Computed values

At the DFT-PBEsol level, YNbO4 (space group P-4m2) (external pressure of 4 GPa) (remark: doubtful) shows a me* of 0.59 m0.
At the rev-vdW-DF2 level, scheelite-type HfGeO4 ((001) biaxial strain, ε = -1.5%) (remark: doubtful) shows a directionally averaged hole effective mass (harmonic mean) of 1.407 m0.
At the DFT-PBEsol level, gray antimony (Sb) (uniaxially strained by +1.2% along [0001]) (remark: doubtful: the k-mesh, or the interpolation on it, may be too coarse) shows a near-Fermi-level density of states (DOS, window half-width ≈ 0.2 eV) of 0.076 states/eV per atom.
At the DFT-PBE level, Cd2MgSeTe2 (space group P3m1) ((0001) biaxial strain, ε = +1%) shows a theoretical energy gap of 0.51 eV.
At the DFT-PBEsol level, ZrNbN2 (space group P-6m2) ((0001) biaxial strain, ε = +0.5%) shows a lattice parameter a of 3.057 Å, a lattice parameter c of 5.500 Å, a volumetric mass density of 7.912 g cm⁻³, a mean nearest-neighbour distance of 2.220 Å, a shortest Zr–X distance (X in the first shell) of 2.274 Å and a maximum first-shell bond length around zirconium of 2.274 Å.
At the MACE-MPA-0 (machine-learned potential) level, ordered TiSi0.5Ge0.5N2O (space group P1) ((001) biaxial strain, ε = +1%) shows a mean atomic volume of 15.3 A^3/atom.
At the MACE-MPA-0+D3(BJ) (machine-learned potential) level, Al2S3 (space group Cc) (-1.5% biaxial strain in the (001) plane) shows a total energy per atom referenced to zero strain of 3.282 meV/atom and an average in-plane stress (tensile positive) of -1.712 GPa.
According to DFT-PBEsol, ordered Al0.8In0.2N (space group Immm) has a mean atomic volume of 9.2 A^3/atom.
According to DFT-PBE, CoIrSi4 (space group R-3m) has a near-Fermi-level density of states (DOS, window half-width ≈ 0.4 eV) of 0.348 states/eV per atom.
At the HSE06@PBE level, Sr2SBr2 (space group Ibam) shows a theoretical energy gap of 3.99 eV.
At the DFT (r2SCAN) level, WNbS3Te (space group P3m1) ((0001) biaxial strain, ε = +0.8%) shows a near-Fermi-level density of states (DOS, window half-width ≈ 0.2 eV) of 0.810 states/eV per atom.
According to DFT-PBE, BiRuFe2O6 (space group R3) (+3% biaxial (0001) strain at constant perpendicular cell length) has a magnetic moment per atom of 0.09 Bohr magnetons per atom.